First-principles data

[LDA] triclinic ZnCdAl₂Cl₈ (space group P1, triclinic) (remark: doubtful: it includes the strain energy of another functional's geometry): energy of mixing ΔE_mix (reference states: CdAlCl₄ and ZnAlCl₄, both in space group P-1) = -3.992 meV/atom